Computed values

ordered In0.5Ga0.5BiS [Cm, monoclinic], +2.25% shear, axes [001] and [010] by r²SCAN+D3(BJ) => E_strained − E_unstrained 0.847 meV atom⁻¹, shearing stress 0.422 GPa
Al2BAs3 [P3m1, trigonal], -0.5% [0001] uniaxial strain by N12 => E_strained − E_unstrained 0.286 meV atom⁻¹, uniaxial normal stress (compression negative) -0.906 GPa
Al2GeSe [I-42d], +2% biaxial strain in the (001) plane by SevenNet-0 (machine-learned potential) => E_strained − E_unstrained 3.489 meV atom⁻¹, direction-averaged in-plane stress σ_ip (positive for tension) 1.165 GPa
magnesium lead sulfide Mg2Pb3S5 [R-3m, rhombohedral], +1% [1-100] uniaxial strain by r²SCAN+rVV10 => E_strained − E_unstrained 0.496 meV atom⁻¹, uniaxial normal stress (compression negative) 0.700 GPa